Simulation summary

Formula; Method; Remark; Result
orthorhombic La2TiO5(001) on a tetragonal Si3Ge(112) [diamond structure (110)] substrate; r2SCAN+rVV10; -; "work of separation W_sep 1.82 J m-2; minimum distance across the interface d_min 1.67 angstrom; interfacial dipole -2.62 eV"
cubic IrP3(110) on a pyrochlore La2Zr2O7(110) substrate; r2SCAN+rVV10; -; "work of separation W_sep 1.02 J m-2; minimum distance across the interface d_min 2.05 angstrom; interfacial dipole 1.08 eV"
Fm-3m LiH(100) on P21/m Bi2In4S9(101), fit 2; r2SCAN+rVV10; -; "work of separation W_sep 0.241 J m-2; minimum distance across the interface d_min 2.58 angstrom; interfacial dipole -0.282 eV"
P63/mmc WSe2(0001) on P42/m La2Pd2O5(100); r2SCAN+rVV10; -; "work of separation W_sep 0.441 J m-2; minimum distance across the interface d_min 2.90 angstrom; interfacial dipole 0.164 eV"
I4/mcm CuAl2(101) on C2/m Al2O3(100); r2SCAN+rVV10; this method failed a lab check: work of separation; work of separation W_sep 0.351 J m-2
I4/mcm Mo5Si3(100) on P42/mnm ZnSb2O6(100); r2SCAN+rVV10; this method failed a lab check: work of separation; work of separation W_sep 3.66 J m-2
hexagonal WC(10-11) on a monoclinic Y2SiO5(20-1) substrate, fit 2; r2SCAN+rVV10; this method failed a lab check: work of separation; work of separation W_sep 1.51 J m-2
NiAs-type RhTe(10-10) on a CaCu5-type ThIr5(10-10) substrate; r2SCAN+rVV10; -; "work of separation W_sep 2.28 J m-2; minimum distance across the interface d_min 2.58 angstrom; ΔΦ (RhTe relative to ThIr5) 1.24 eV"
tetragonal Sn(100) on an orthorhombic Nb2C(011) substrate; r2SCAN+rVV10; -; "work of separation W_sep 2.30 J m-2; minimum distance across the interface d_min 2.36 angstrom; ΔΦ (Sn relative to Nb2C) 0.143 eV"
cubic Li2AgSb(110) on a tetragonal SnO2(100) substrate; r2SCAN+rVV10; -; "work of separation W_sep 1.53 J m-2; minimum distance across the interface d_min 1.76 angstrom; interfacial dipole -1.67 eV"
fcc Al(110) on a tetragonal LaOF(101) substrate; r2SCAN+rVV10; this method failed a lab check: work of separation; work of separation W_sep 1.05 J m-2
P4/nmm SrHBr(001) on Pnnm RuSb2(101); r2SCAN+rVV10; -; "work of separation W_sep 0.277 J m-2; minimum distance across the interface d_min 3.17 angstrom; interfacial dipole -0.292 eV"
I4/m Ga2Te5(101) on F-43m CdTe(100); r2SCAN+rVV10; -; "work of separation W_sep 0.296 J m-2; minimum distance across the interface d_min 2.64 angstrom; interfacial dipole 0.0544 eV"
R-3m TlErS2(0001) on P4mm BaTiO3(100); r2SCAN+rVV10; -; "work of separation W_sep 0.249 J m-2; minimum distance across the interface d_min 2.90 angstrom; interfacial dipole 0.902 eV"
cubic YB12(100) on a HfO2(010) (Pbca) substrate; r2SCAN+rVV10; this method failed a lab check: work of separation; work of separation W_sep 2.76 J m-2
tetragonal TeO2(101) on a zircon-type ZrSiO4(110) substrate; r2SCAN+rVV10; -; "work of separation W_sep 0.780 J m-2; minimum distance across the interface d_min 2.09 angstrom; interfacial dipole -0.792 eV"
hexagonal Mo2GaC(0001) on a cubic LaP(100) substrate; r2SCAN+rVV10; this method failed a lab check: work of separation; work of separation W_sep 2.84 J m-2
Pm-3m RbGeI3(110) on Fd-3m Ge(100), fit 4; r2SCAN+rVV10; -; "work of separation W_sep 0.682 J m-2; minimum distance across the interface d_min 2.62 angstrom; interfacial dipole -0.0776 eV"
tetragonal Sn(101) on a rock-salt PaN(111) substrate; r2SCAN+rVV10; -; "work of separation W_sep 2.68 J m-2; minimum distance across the interface d_min 3.16 angstrom; ΔΦ (Sn relative to PaN) 0.898 eV"
cubic TiPtGe(110) on a cubic InP(110) substrate; r2SCAN+rVV10; -; "work of separation W_sep 2.49 J m-2; minimum distance across the interface d_min 2.43 angstrom; interfacial dipole 0.0450 eV"
rhombohedral MgPSe3(0001) on a hexagonal MoTe2(0001) substrate, fit 2; r2SCAN+rVV10; -; "work of separation W_sep 0.253 J m-2; minimum distance across the interface d_min 3.72 angstrom; interfacial dipole -0.0621 eV"
tetragonal PrSF(001) on a tetragonal PdS(001) substrate; r2SCAN+rVV10; -; "work of separation W_sep 0.883 J m-2; minimum distance across the interface d_min 2.29 angstrom; interfacial dipole 0.250 eV"
I4/mcm Mo2B(001) on Im-3m W(110); r2SCAN+rVV10; -; "work of separation W_sep 6.35 J m-2; minimum distance across the interface d_min 2.21 angstrom; ΔΦ (Mo2B relative to W) 0.00119 eV"
tetragonal SnO2(100) on a tetragonal Na2HgO2(001) substrate; r2SCAN+rVV10; -; "work of separation W_sep 0.409 J m-2; minimum distance across the interface d_min 2.43 angstrom; interfacial dipole 2.26 eV"